Simulation summary

- cubic zinc-blende GaN with 25% of the cations substituted by Yb, zero external stress, random alloy modelled by one Ga36Yb12N48 SQS: r2SCAN+rVV10 V/N_cation 25.14 Å³
- amorphous oxide of In and Zn in the atomic ratio 1:3, Zn atom (bonded to 4 O; 2.86 Å from the defect) at interstitial H (charge +1; as a hydroxyl; nearest metals Zn at 2.4 Å, Zn at 2.4 Å, Zn at 2.5 Å, Zn at 2.9 Å and Zn at 2.9 Å): r²SCAN (remark: not checked against measurements; a learned potential made the glass; without the cell's charged background, about 0.2 eV higher per unit of positive charge; with the core hole its sign may differ) initial-state Zn 1s core-level shift (CLS) from the mean Zn binding energy in the defect-free film 0.50 eV, initial-state contribution to the Zn 1s binding energy shift, referenced to the same atom with no defect present 0.11 eV
- monoclinic Hf0.75Zr0.25O2 (P21/c) with uncompensated O vacancies on 4.69% of O sites, zero external stress, random alloy modelled by one Hf24Zr8O61 SQS: r2SCAN+rVV10 (remark: not checked against measurements) ΔE vs. Pca2_1 -30.9 meV per formula unit
- amorphous InGaZnO4 with a low mass density of 5.24 g cm⁻³, H atom (neighbours Ga at 1.59 Å (which has 4 O), Zn at 1.91 Å (3 O); nearest O at 2.76 and 2.84 Å) at an O vacancy holding two H (charge 0; as two H on metals; the missing O was bonded to 2 Ga and 1 Zn; nearest metals Ga at 1.9 Å, Zn at 2.1 Å, Ga at 2.2 Å, In at 3.4 Å and Ga at 3.7 Å): r²SCAN (remark: such values missed their lab check, which had only other elements; a learned potential made the glass) nuclear quadrupole coupling constant C_Q of ²H 0.085 MHz, η_Q 0.09
- gadolinium-doped Al0.75Sc0.25N, hexagonal BN-like polymorph with planarity enforced, 12.5% cation-site doping, zero external stress, random alloy modelled by one Al30Sc12Gd6N48 SQS: r2SCAN+rVV10 (remark: not checked against measurements) cell length a 3.490 Å, c 4.405 Å
- uncharged aqueous species [Ta(CH4N2O)(OH)5], octahedral, singlet, ligand bound by 1 carbonyl O; ligand, in any protonation state: urea: B3LYP-D4/C-PCM with 12 explicit outer waters mean bond length from Ta to the ligand's carbonyl O 2.221 Å, mean tantalum–oxygen distance for coordinated OH⁻ 1.972 Å, number of solute–outer water hydrogen bonds with the solute as donor 5, hydrogen-bond number N_HB (donor: outer waters, acceptor: solute) 5
- Cl-covered Ge(110), reaction SiH4(g) + Cl* → H* + SiH3Cl(g) (exchange with a surface group; the two bonds swap partners) at a surface Ge atom, 1.36 nm² cell: r2SCAN+rVV10 (remark: not checked against measurements; includes the strain of a crowded layer) ΔE_ads before reaction (negative if bound) -0.20 eV, net reaction energy including product desorption, from separated reactants to separated products -0.62 eV, reaction energy to the adsorbed product state, referenced to the separated reactants, before desorption -0.88 eV, product desorption energy 0.25 eV
- amorphous indium gallium zinc oxide with an atomic ratio of In:Ga:Zn = 5:1:6, O atom (bonded to 2 In and 1 Zn at 1.90 to 2.16 Å), undefected host, quenched structure no. 3: r²SCAN (remark: such values missed their lab check; a learned potential made the glass) ¹⁷O C_Q 4.49 MHz, η_Q 0.53
- SiF4 on the bare (110) surface of rutile TiO2, coverage 0.87 per nm², reacted: split into SiF3 (on O and Ti) and F (on Ti), 1 Si-F bond opened: rev-vdW-DF2//r2SCAN+rVV10 (remark: not checked against measurements; depends on the slab's thickness; other products may be lower) ΔE_ads, reactive, from the gas phase (exothermic < 0) -1.33 eV
- added Mo atom in a-La2O3, +2 charge state, Fermi level at the middle of the gap, averaged over supercells using the most stable site in each: DD-PBE0 on r2SCAN geometries (remark: not checked against measurements; a learned potential made the glass; charge or spin leaves the guest in some cells; the glass settled further in some cells; this method may prefer other sites) solution energy relative to a free Mo atom -4.24 eV
- argentic oxide in P42/mmc, #131, structure optimized with r2SCAN: HSE06 + Boltzmann transport with a constant relaxation time (remark: the same calculation in r2SCAN missed its lab check on Hall coefficients for a constant mean free path) weak-field ordinary Hall coefficient at 295 K with the magnetic field along the a axis -4.12 ×10⁻¹⁰ m³/C, 295 K low-field ordinary Hall coefficient (B along c, electrons negative, holes positive) 2.05 ×10⁻¹⁰ m³/C, directional mean of the ordinary Hall coefficient for ω_cτ ≪ 1 at 295 K (R_H < 0 for electrons) -2.06 ×10⁻¹⁰ m³/C
- alpha-quartz silicon(IV) oxide, Al–H complex (Al_Si–H_i), charge +1, spin 1/2, about C1 symmetry, nucleus: O with 2 Si at 1.60 to 1.63 Å, 2.54 Å from the atom with the most spin: r2SCAN on HSE06 geometries (remark: HSE06, which gave the structure, may spread the hole too far; in a test radical the isotropic part was over 25% off the all-electron value) a_iso(¹⁷O) -14.9 MHz, ¹⁷O anisotropic HFCC A_aniso (A∥ = A_iso + 2A_aniso) -16.4 MHz
- H2O2-induced Ge–Ge bond oxidation in a GeF3-GeH3 cluster modeling elemental Ge under aqueous conditions, microsolvated by 3 additional H2O, c(etchant) = 1 mol/L, oxidation in multiple steps: ωB97M-V/SMD//B3LYP-D4 (remark: this method missed its lab check; no saddle was found, so a constrained structure stands in for it) Gibbs energy of the third activated complex (breaking of the Ge-O bond and transfer of H) minus that of the separated reactants at 25 °C 46.4 kJ/mol
- amorphous indium gallium zinc oxide with an atomic ratio of In:Ga:Zn = 1:2:1, O atom (bonded to 2 In and 1 Ga at 1.83 to 2.13 Å), undefected host, quenched structure no. 2: HSE06 on r2SCAN geometries (remark: such values missed their lab check; a learned potential made the glass) ¹⁷O C_Q 5.41 MHz
- amorphous HfO2 with 6.7 OH per nm², HfI4 adsorbed on a full inhibitor layer of butylphosphonic acid (bound by BuPO3H2 + OH* → PC4H10O3* + H2O; 3.3 per nm²), less one molecule per cell,, 1.19 nm² cell, gas at 10 Pa: transition-state theory on optB88-vdW//r2SCAN+rVV10 (remark: not checked against measurements; one patch of a glass that a learned potential made; with estimated vibrations) log10 of the equilibrium site occupancy (fraction of sites) by the intact molecule at 250 °C, neglecting reactions -0.1
- gas-phase reaction MnCp(CO)2(NMe3) → MnCp(CO)2 + NMe3: CCSD(T)//PBE0-D3(BJ) (remark: a ground state's spin is unsure) reaction enthalpy for bond cleavage at 298 K 154.1 kJ/mol
- single pseudomorphic atomic layer of Pd on Cu(100): r2SCAN+rVV10 (remark: the added element's arrangement is assumed) vacuum work function 5.12 eV
- gaseous Sn(O)Me, name: methyloxotin: binary-encounter-Bethe (BEB) theory on Hartree-Fock orbitals with an ωB97M-V threshold (remark: not checked against measurements; its ionization threshold is unsure) 10 eV total electron ionisation (EI) cross-section 0.278 Å², 12 eV total electron ionisation (EI) cross-section 0.764 Å², 15 eV total electron ionisation (EI) cross-section 1.64 Å², 20 eV total electron ionisation (EI) cross-section 3.52 Å², 30 eV total electron ionisation (EI) cross-section 5.99 Å², 50 eV total electron ionisation (EI) cross-section 7.83 Å²
- gaseous Al(hfac), name: (hexafluoroacetylacetonato)aluminium: ωB97M-V//ωB97X-D3(BJ) energy change of the cation on relaxation from the neutral geometry -0.59 eV, change in anion energy upon geometry optimization from the neutral structure -0.50 eV
- aqueous-phase reaction C3H7NO3 = C3H6NO3⁻ + H⁺, ligand, in any protonation state: L-serinate: ωB97M-V/C-PCM//B3LYP-D4 with no outer waters and a literature proton hydration energy (remark: the same calculation in ωB97M-V/SMD missed its lab check) −log K_a at 25 °C 8.9
- amorphous oxide of In and Ga in the atomic ratio 2:1, In atom (bonded to 6 O; 3.64 Å from the defect) at an O vacancy holding one H (charge -1; as H on metal; the missing O was bonded to 3 In and 1 Ga; nearest metals In at 1.7 Å, Ga at 2.2 Å, In at 2.2 Å, Ga at 2.5 Å and Ga at 3.5 Å): r²SCAN (remark: not checked against measurements; a learned potential made the glass; metals trap two of the electrons, and in HSE06 such forms are almost never as stable as charge +1; without the cell's charged background, about 0.2 eV higher per unit of positive charge; with the core hole its sign may differ) initial-state In 1s core-level shift (CLS) from the mean In binding energy in the defect-free film -0.23 eV, initial-state contribution to the In 1s binding energy shift, referenced to the same atom with no defect present 0.14 eV
- entrance-channel complex of the gas-phase Zn(C2H5)2 + N2H4 → Zn(NH2NH)(C2H5) + C2H6 protolysis, spin-zero state: ωB97X-D3(BJ) ΔS with respect to the free reactants at 298 K and 1 bar -156.7 J/(mol K), total Hirshfeld charge of the reactant 1 fragment -0.15 e
- gas-phase dissociative electron attachment e⁻ + PH(OMe) → PH + OCH3⁻: PBE0-D3(BJ)//ωB97X-D3(BJ) (remark: not checked against measurements) thermochemical threshold at 0 K 1.82 eV
- the gas-phase ion-pair formation e⁻ + GeF(NH2) → GeF⁺ + NH2⁻ + e⁻: PBE0-D3(BJ)//ωB97X-D3(BJ) (remark: not checked against measurements) thermochemical threshold at 0 K 10.82 eV
- the second intermediate in the aqueous cleavage of the B-O bond of B(OH)2-OSi(OH)3 (a cluster model of borosilicate glass) by H2SO4, 3 further explicit waters, etchant at 1 mol/L, its parts already together, associative path; at this point: adduct: ωB97M-V/SMD//B3LYP-D4 B-O WBO (bond to leaving group) 0.62, intrinsic atomic orbital partial charge on the central boron atom 0.88 e, IAO partial charge of the leaving oxygen atom -0.78 e
- gas-phase reaction GeMe2(OMe)2 → GeMe2(OMe) + OMe: a collision-limit estimate on ωB97M-V//PBE0-D3(BJ) (remark: not checked against measurements) log10 of an upper bound on the high-pressure rate constant in s⁻¹ at 200 °C -23.3, log10 of an upper bound on the high-pressure rate constant in s⁻¹ at 300 °C -15.9, log10 of an upper bound on the high-pressure rate constant in s⁻¹ at 400 °C -10.6
- one Cd atom on free-standing monolayer h-BN with a single B vacancy whose 3 rim atoms are replaced by O, adsorbed state, relaxed: r2SCAN+rVV10 (remark: this method missed its lab check) d_⊥ from the sheet mid-plane 2.85 Å
- BuOH adsorbed on Mo(110), with half a layer of O in threefold hollows (2×1), coverage 0.89 per nm², intact: vdW-DF2 shortest O_ads–Mo_surf bond distance 2.42 Å
- gas-phase dissociative electron attachment e⁻ + IrMe(CO)3 → Ir(CO)3⁻ + CH3: ωB97M-V//ωB97X-D3(BJ) (remark: not checked against measurements) thermochemical threshold at 0 K 0.43 eV
- O vacancy in a sandwich of monoclinic ZrO2(010) between TiN(001) electrodes, interface #1, 7.2 Å from the electrode's outermost atomic layer, in the monoclinic phase of ZrO2, CN = 3 (Zr), 9.2×10¹³/cm²: r²SCAN (remark: one site in one model) charge state adopted at the electrode's Fermi energy 0.00 e, Bader electrons gained by the electrode from the defect 0.07, minimum Zr–Zr separation across the vacancy 3.27 Å
- amorphous SiBCN with 8% H (modelled as Si28B24N54C8H10), reaction B-C + H2 → B-H + H-C of one molecule with one B-C bond, at one 1.55 Å bond picked as typical, with the attacked B bonded to 2 N and 1 C, and the leaving C to 2 B and 2 Si at angles of 99°, 111° and 118° to the bond: PBE0-D3(BJ) on r2SCAN+rVV10 geometries (remark: the glass is a bond-switching model; this glass's gap and easiest reactions may be those of defects) calculated supercell bandgap at the Γ point prior to insertion of the molecule 4.09 eV, calculated Γ-point band gap of the supercell in the pre-reaction complex 4.12 eV, calculated gamma-point energy gap of the simulation cell at the TS geometry 4.09 eV, calculated E_g(Γ) of the product cell 4.09 eV
- amorphous oxide of In and Zn in the atomic ratio 1:1, Zn atom (bonded to 4 O at 1.93 to 2.06 Å), undefected host, quenched structure no. 2: HSE06 on r2SCAN geometries (remark: such values missed their lab check; a learned potential made the glass) QCC C_Q for Zn-67 16.0 MHz